r2SCAN run on eitelite Na2Mg(CO3)2 finished: formation energy = -2.04 eV/atom
r²SCAN+rVV10 run on NaPrSe2 [#166] finished: formation energy = -1.95 eV/atom
r2SCAN run on Pt5B2 [#15] finished: formation energy = -0.19 eV/atom
r²SCAN+rVV10 run on InSiTe3 [#148] finished: formation energy = -0.29 eV/atom
LDA run on YPdAu2 [Pmmn] finished: formation energy = -0.82 eV/atom
r²SCAN+rVV10 run on thallium pyrovanadate [#164] finished: formation energy = -1.88 eV/atom
r2SCAN run on Y3Pd7As4 [#12] finished: formation energy = -0.98 eV/atom
HSE06+D3 run on In7GaAs8 [F-43m] finished: formation energy = -0.29 eV/atom
HSE06 run on ilmenite-type sodium niobium oxide finished: formation energy = -2.60 eV/atom [experiment: NaNbO3 (Pbcm): formation enthalpy = -1315.9 kJ/mol (298 K)]
HSEsol run on Na5YO4 [#61] finished: formation energy = -1.87 eV/atom
r2SCAN run on zinc antimonate [#136] finished: formation energy = -1.59 eV/atom
r²SCAN+rVV10 run on AuSbTe [C2/m] finished: formation energy = -0.01 eV/atom
r²SCAN+U run on Sr7Cu8NiO16 [#8] finished: formation energy = -1.80 eV/atom
r2SCAN run on Mn6AlGe [C2/m] finished: formation energy = -0.16 eV/atom
r2SCAN run on Ra5Rh14B10 [#69] finished: formation energy = -0.37 eV/atom
rev-vdW-DF2 run on Zr7SnMo16O64 [#12] finished: formation energy = -2.40 eV/atom
HSE06 run on Li3Ca2SbO6 [#70] finished: formation energy = -2.24 eV/atom
r2SCAN run on wolframite-type magnesium tungsten oxide finished: formation energy = -2.67 eV/atom [experiment: formation enthalpy = -345.2 kcal/mol (298 K)]
r2SCAN run on GdMg [#123] finished: formation energy = -0.10 eV/atom
r2SCAN run on Lu17Al6ZrO36 [#1] finished: formation energy = -3.67 eV/atom
r2SCAN run on NASICON-type NZP finished: formation energy = -2.95 eV/atom
r2SCAN run on Tm4SnSe3 [#139] finished: formation energy = -1.68 eV/atom
r²SCAN+rVV10 run on Zr3Se3S [#8] finished: formation energy = -1.59 eV/atom
r2SCAN run on TiMoB2 [Amm2] finished: formation energy = -0.86 eV/atom
r2SCAN run on CdGa2SnAs4 [#82] finished: formation energy = -0.31 eV/atom
HSE06 run on Sr3Ga2O6 [R-3m] finished: formation energy = -2.45 eV/atom
r²SCAN+U+rVV10 run on MgSc2O4 [#227] finished: formation energy = -3.64 eV/atom
r2SCAN run on Sr2CuFeO3S [#129] finished: formation energy = -2.11 eV/atom
r2SCAN run on Ag8Al [#139] finished: formation energy = -0.01 eV/atom
r²SCAN+rVV10 run on Li2SnSe3 [Cc] finished: formation energy = -0.95 eV/atom
HSEsol run on CuSc16Ge7Se32 [#215] finished: formation energy = -1.40 eV/atom
r²SCAN+rVV10 run on Mg3Si2O5(OH)4 [#157] finished: formation energy = -2.46 eV/atom [experiment: Mg3Si2O5(OH)4 (serpentine): formation enthalpy = -1043 kcal/mol (298 K)]